At the r2SCAN on r2SCAN+rVV10 geometries level, a free-standing (100) slab of tetragonal (P42/nmc) ZrO$_2$ with 8 cation layers (indices in the a, b, c = 3.6, 3.6, 5.2 Å setting, adsorbate-free) (remark: not checked against measurements) shows an E(parent bulk) − E(monoclinic P21/c bulk) of 79.8 meV per cation. According to r2SCAN+rVV10, a free-standing (110) slab of tetragonal (P42/nmc) Hf$_{0.5}$Zr$_{0.5}$O$_2$ with 6 cation layers (top and bottom each with 1 extra O as peroxide per 26 Å² cell, alternating atomic layers of Hf and Zr, (hkl) in the 3.6 × 3.6 × 5.2 Å setting) (remark: not checked against measurements) has an E(parent bulk) − E(monoclinic P21/c bulk) of 94.9 meV per cation. At the LDA on r2SCAN+rVV10 geometries level, a free-standing (112) slab of tetragonal (P42/nmc) HfO$_2$ with 8 cation layers (indices for (a, b, c) = (3.6, 3.6, 5.2) Å, 2 H$_2$O(ads) per 36 Å² on each side) (remark: not checked against measurements) shows an E(parent bulk) − E(monoclinic P21/c bulk) of 114.6 meV per cation.